First-principles data

amorphous InGa₃Zn₂O₈ capped with amorphous Al₂O₃, In atom (bonded to 5 O at 2.03 to 2.31 Å; 3.1 Å from the defect's centre; 2.4 Å into the amorphous InGa3Zn2O8 from the interface) at an O vacancy with added 2 H (charge +4; 0.7 Å into the amorphous InGa3Zn2O8 from the interface) in a stack | HSE06 hybrid DFT (remark: one small model of the interface; includes a wider rearrangement of the stack; the passivant doesn't stay bonded at the defect) | intrinsic-atomic-orbital (IAO) charge of In (ground state): 1.28 e
amorphous InGaZnO₄, Zn atom (neighbours O at 1.93, 1.94, 2.04 and 2.08 Å; nearest metal Zn at 2.90 Å; 2.61 Å from the defect) at interstitial H (charge +1; as a hydroxyl; nearest metals Zn at 2.3 Å, Ga at 2.5 Å, Zn at 2.6 Å, Ga at 2.7 Å and Zn at 3.4 Å) | HSE06 ΔSCF on r²SCAN geometries (remark: not checked against measurements; a learned potential made the glass; without the cell's charged background, about 0.2 eV higher per unit of positive charge) | core-level Zn 2p binding-energy shift (relative to its element's mean in the defect-free film): 0.45 eV
Al(CH₃) adsorbed on Ir(111), 1.03 nm² cell | rev-vdW-DF2 | work function (9.7 per nm²): 4.40 eV | mean Bader charge per adsorbate (9.7 per nm²): 1.33 e
hydroxylated (101) face of α-cristobalite SiO₂ with 4.9 OH nm⁻² present as single silanols, band of the twist of NH2 bonded to Hf and N (mixed with the rock of NH2 bonded to Hf and N; bend of NH bonded to Hf and N; one mode per cell) at the reacting site after the step O-HfCl3* + N2H4 → O-HfCl2(NHNH2)* + HCl (earlier: HfCl4 binds at O-H and loses Cl as HCl), 1.6 nm² cell | rev-vdW-DF2 (remark: not checked against measurements; the product may have lower forms) | infrared intensity (per cell, field normal to the surface): 5.5 km/mol
(001)-cut slab of θ-Al₂O₃ (C2/m) with 6 cationic layers and vacuum on both sides, indexed on a 11.8 × 2.9 × 5.6 Å cell, 2×1 cell, with 3 HF taken up on each face per 34 Å² cell | r²SCAN+rVV10 (remark: not checked against measurements) | mean bond length of F bound to 1 cation (at the surface): 1.66 Å | mean Bader charge of F bound to 1 cation (at the surface): -0.85 e | mean bond length of F bound to 2 cations (at the surface): 1.84 Å | mean Bader charge of F bound to 2 cations (at the surface): -0.88 e | mean bond length of O bound to 3 cations (at the surface): 1.79 Å | mean Bader charge of O bound to 3 cations (at the surface): -1.66 e
O vacancy with added N near the amorphous Al₂O₃/amorphous InGaZnO₄ interface, 6.4 Å into the amorphous InGaZnO4 from interface 1 | HSE06 hybrid DFT (remark: one site in one model; the defect moves or rebonds away from this site; a lower structure may be missing; the passivant doesn't stay bonded at the defect; includes a wider rearrangement of the stack; not checked against measurements) | binding energy (positive if bound) relative to a free N atom (Fermi level at the VBM of amorphous InGaZnO4): 5.57 eV
gas-phase reaction La(C5Me5)3 → La(C5Me5)2 + C5Me5 | PBE0-D3(BJ) (remark: not checked against measurements; the functionals disagree widely) | bond dissociation enthalpy at 298 K: 271.6 kJ/mol | reaction entropy at 298 K and 1 bar: 277 J/(mol K)
wz-Al₀.₈₃Sc₀.₁₇N containing compensating V_cation (2.08% of cation sites) and V_N (2.08% of N sites), stress-free, one quasi-random Al39Sc8N47 cell, single domain | r2SCAN meta-GGA | elastic constant C11: 325 GPa | elastic constant C12: 138 GPa | elastic constant C13: 111 GPa | elastic constant C33: 251 GPa | elastic constant C44: 101 GPa
gas-phase reaction Y(tBu)Cl2 → YCl2 + tBu | PBE0-D3(BJ) (remark: not checked against measurements) | bond dissociation enthalpy at 298 K: 232.0 kJ/mol | reaction entropy at 298 K and 1 bar: 177 J/(mol K)
a-InGaZnO (In:Ga:Zn = 2:1:2) with one O atom replaced by F, at an O site originally bonded to Ga at 1.90 Å, In at 2.04 Å, In at 2.11 Å | DD-PBE0 (remark: a learned potential made the glass; not checked against measurements; one site in one model) | transition level below conduction band (+1/-1): -0.43 eV
layered hexagonal (held flat) GaN with Sc on 50% of the cation sites, clamped to the wurtzite phase's (0001) plane at +3% biaxial strain, one quasi-random Ga24Sc24N48 cell | HSE06 on r²SCAN+rVV10 geometries (remark: not checked against measurements) | highest filled level relative to the wurtzite film's (aligned at the anions): 0.38 eV | lowest empty level relative to the wurtzite film's (aligned at the anions): -0.30 eV
bare Ru(0001) against amorphous Si₃N₄ having 4.3 NH₂ and 4.3 NH sites per nm², initial uptake of bis(ethylcyclopentadienyl)ruthenium after the inhibitor (dimethylamino)trimethylsilane (100 Pa; a layer with a one-molecule gap in each cell wherever it stays), precursor at 10 Pa | transition-state theory on r²SCAN+rVV10 (no better than guessing on published processes) (remark: this method missed its lab check on sticking probabilities; first steps on ideal surfaces, not a film's selectivity; one patch of a glass that a learned potential made; the slab has a lower form; this approach missed its lab check on selectivity; uptake on Ru(0001) may be too high; uptake on Si3N4 is rough) | log10 of the uptake rate on Ru(0001) over that on Si3N4 (150 °C): 24.2 | log10 of the uptake rate on Ru(0001) over that on Si3N4 (250 °C): 20.6 | log10 of the uptake rate on Ru(0001) over that on Si3N4 (350 °C): 18.1